Simulation summary

Compound, Space group, Case, Theory, Remark, Theoretical band-gap energy [eV], measured
MgZnAl4O8, Cm, +0.75% (001) biaxial strain, r2SCAN meta-GGA, -, 4.04, -
InGa2P3, Imm2, at a pressure of 2 GPa, GLLB-SC, -, 2.42, -
cubic GeTe, -, -, GW (G0W0@PBE), "doubtful: the step to a band edge, which was taken from another method's bands, may not hold here", 0.28, "GeTe (R3m): optical gap 0.8 eV (crystalline, approximate absorption edge, probably Burstein-shifted above the true gap)"
Cd2MgMoO6, I4/m, in the unit cell of Sr2MgMoO6, HSE06@PBE, -, 2.71, -
Zr2Ge2PBr, P4mm, -, GGA-PBE, -, 0.00, -
PbSe, Fm-3m, in the unit cell of PbS, PBEsol+SOC, -, 0.28, unstrained PbSe (Fm-3m): band gap 0.27 eV (approximate)
Ag2H2PCl, Pm, -, optB88-vdW, -, 0.81, -
Mn3Ni, Pm-3m, -, GGA-PBE, doubtful, 0.00, -